Calculated properties

Cm(OH)2Cl (P21/m, no. 11) by r²SCAN => occupation n_1s per H atom 0.3, barycentre of the filled part of the H 1s band referenced to the valence band edge Ev -5.74 eV, occupation n_3p per Cl atom 5.5, barycentre of the filled part of the Cl 3p band referenced to the valence band edge Ev -1.97 eV
C12H22CoN4O6 (P-1, no. 2) by r²SCAN+rVV10 => effective density of states for holes at room temperature 8.4e+20 cm⁻³, E(VB) − E(VB−1) in the spin channel of the valence-band maximum 0.05 eV, energy offset to the valence-band maximum of the other spin channel 0.49 eV
UAsSe4 (P2/m, no. 10) by r²SCAN+rVV10 => first-neighbor distance r(As–Se) 2.70 Å, first-neighbor distance r(U–Se) 2.71 Å
BaYZn2Ge2 (P63/mmc) by r²SCAN => imaginary part of the interband dielectric function at 0.5 eV 12, imaginary part of the interband dielectric function at 0.75 eV 2.4, imaginary part of the interband dielectric function at 1 eV 3.5, imaginary part of the interband dielectric function at 1.25 eV 10, imaginary part of the interband dielectric function at 1.5 eV 27, imaginary part of the interband dielectric function at 2 eV 17
U2CrN3 (Immm, no. 71) by r²SCAN => volume per atom 13.0 Å³/atom
SrLa2Zn6 (P6/mmm) by r²SCAN => K0 50 GPa
Al3RhRu2Sc3 (P-62m, no. 189) by r²SCAN => volume per atom 16.9 Å³/atom
RhNi3Y2 (R-3m, no. 166) by r²SCAN => mean imaginary part of the interband dielectric function from 800 to 2500 nm 46